DFT results

| crystal | method | r(Ga–O) for the bond formed in the first product [angstrom] | BO_Mayer(Ga–O) of the new bond in product 1 | Hirshfeld stockholder charge on the first product's gallium atom [e] | interatomic distance R(H-F) of the newly created bond in the second product [angstrom] | Mayer bond order (MBO) of the newly formed H–F bond in the second product |
|---|---|---|---|---|---|---|
| gas-phase protolytic ligand exchange between GaF₃ and CH₃CH(CH₃)OH forming Ga(CH₃CH(CH₃)O)F₂ and HF | ωB97X-D3(BJ) | 1.75 | 1.17 | 0.74 | 0.93 | 0.97 |